Crystal	Symmetry	Case	Functional	Remark	Result	lab value
Hf2CTe2	I4/mmm	-	r²SCAN+rVV10	doubtful	density of states N(E) averaged over approximately E$_{F}$ ± 0.2 eV 0.153 states/eV per atom	-
TaN	P6$_{3}$/mmc, No. 194	-4.5% isotropic strain within the (0001) plane	r²SCAN+rVV10	-	density of states N(E) averaged over approximately E$_{F}$ ± 0.2 eV 0.168 states/eV per atom; average Fermi velocity 6.423 10⁵ m/s; strain-induced change in total energy 122.6 meV per atom; average of the two in-plane principal stresses (tension taken as positive) -44.13 GPa	-
ZnSiO3	Cm	-	DFT (PBEsol)	-	m$_{e}$* 0.30 m_0	-
Fe$_{4}$Co$_{3}$Ni	P4/mmm, No. 123	strained +1.12% in shear between [100] and [001]	PET-OMat-S (machine-learned potential)	-	strain-induced change in total energy 0.493 meV per atom; shear stress 1.236 GPa	-
Cd$_{2}$HgSTe$_{2}$	P3m1, No. 156	-	DFT (PBE)	-	calculated band gap 0.0 eV	-
Ti$_{3}$NbC$_{4}$	P$\bar{4}$3m, No. 215	+1% [110] uniaxial strain	SevenNet-l3i5 (machine-learned potential)	-	strain-induced change in total energy 0.550 meV per atom; uniaxial normal stress (compression negative) 1.299 GPa	-
CaPbH$_{4}$	P$\bar{6}$m2, No. 187	-	PET-MAD-S 1.6 (machine-learned potential)	doubtful: it relaxed to a cell whose proportions differ from the given one's by over 8%	average volume per atom 12 A^3/atom	-
Be$_{2}$TaVP$_{2}$	P$\bar{6}$m2, No. 187	-	DFT (PBE)	-	net magnetic moment μ 0.2 μ_B/atom	-
Mg$_{2}$Cu$_{3}$O$_{5}$	Imm2, No. 44	-	DFT (r2SCAN)	-	average volume per atom 11 A^3/atom	-
GeCSi$_{6}$	Cm, No. 8	-	DFT (r2SCAN)	-	unit-cell edge length a 12.22 Å; cell parameter along the b axis 3.659 Å; unit-cell parameter c 6.418 Å; theoretical density 2.977 g/cc; ⟨d$_{NN}$⟩ 2.149 Å; interaxial angle β in the conventional cell 100.1 deg	-
Ge$_{4}$SSe$_{2}$Te	Cm, No. 8	-	r²SCAN+rVV10	-	average volume per atom 24 A^3/atom	-
inverse spinel MgGa2O4	Imma	-	DFT (PBEsol)	-	unit-cell edge length a 5.826 Å; cell parameter along the b axis 5.917 Å; unit-cell parameter c 8.258 Å; theoretical density 5.315 g/cc; ⟨d$_{NN}$⟩ 1.912 Å	MgGa2O4 (spinel, Fd-3m): density 5.317 g/cm³ (single crystal, X-ray density)
Fe$_{2}$Pt$_{3}$Co$_{3}$	Cmmm, No. 65	at 20 gigapascals	PW91	-	density of states N(E) averaged over approximately E$_{F}$ ± 0.2 eV 0.821 states/eV per atom; spin polarisation near the Fermi level -25.75 %; largest local spin magnetic moment μ$_{spin}$ 2.716 μ_B	-
KNaI$_{2}$	R$\bar{3}$m, No. 166	-3% isotropic strain within the (0001) plane	DFT (r2SCAN)	-	strain-induced change in total energy 5.365 meV per atom; average of the two in-plane principal stresses (tension taken as positive) -0.770 GPa	-
CrWN$_{2}$	Pmm2, No. 25	-2% [010] uniaxial strain	DFT (r2SCAN)	-	average volume per atom 9 A^3/atom	-
Y$_{4}$Se$_{3}$	R$\bar{3}$m, No. 166	-	DFT (PBEsol)	-	average volume per atom 25 A^3/atom	-
alpha-MoB$_{2}$	P6/mmm, No. 191	-	DFT (PBEsol)	-	density of states N(E) averaged over approximately E$_{F}$ ± 0.2 eV 0.485 states/eV per atom; average Fermi velocity 6.482 10⁵ m/s; modulus of rigidity (Hill average) 171.4 GPa; Hill-averaged Young's modulus 436.3 GPa; C$_{11}$ 610.5 GPa; C$_{12}$ 140.3 GPa	MoB2 (phase not stated): Young's modulus 569 GPa
MoAlGe	P3$_{2}$12, No. 153	+2.4% isotropic strain within the (0001) plane	DFT (PBEsol)	-	average volume per atom 15 A^3/atom	-
Tl$_{4}$V$_{2}$O$_{7}$	P$\bar{3}$m1, No. 164	-	DFT (PBE)	-	ΔH$_{f}$ -1.7 eV/atom	-
CoAgAl$_{2}$	P4/mmm, No. 123	-1% [001] uniaxial strain	DFT (r2SCAN)	-	density of states N(E) averaged over approximately E$_{F}$ ± 0.2 eV 0.232 states/eV per atom; average Fermi velocity 8.588 10⁵ m/s; spin polarisation near the Fermi level 14.93 %; largest local spin magnetic moment μ$_{spin}$ 0.799 μ_B	-
Eu$_{2}$Y$_{6}$Ir$_{5}$C$_{12}$	C2/m, No. 12	-	PBE+U	-	average volume per atom 16 A^3/atom	-
Zr$_{2}$Fe$_{4}$SnC	P4/mmm, No. 123	-	DFT (PBEsol)	without LO-TO splitting	top zone-centre optical mode 298 cm^-1	-
HfMoO$_{4}$	P2$_{1}$, No. 4	-	DFT (PBEsol)	doubtful: it includes the strain energy of another functional's geometry	ΔH$_{f}$ -2.6 eV/atom	-
SiGe	Imm2, No. 44	-1.5% isotropic strain within the (001) plane	GFN1-xTB (tight binding)	-	strain-induced change in total energy 4.192 meV per atom; average of the two in-plane principal stresses (tension taken as positive) -1.855 GPa	-